Computed values

[HSE06] Pb2ZrTiO6 in P4mm (remark: doubtful: differences from other cells or methods may come from unequal k-meshes, smearings or other settings): calculated minimum direct band gap = 3.912 eV
[PBE] Mn1 Ni1 in R3̄m: near-Fermi-level density of states (DOS, window half-width ≈ 0.2 eV) = 1.710 states/eV per atom, avg. Fermi velocity v_F = 2.755 10⁵ m/s, largest local spin magnetic moment μ_spin = 0.535 Bohr magnetons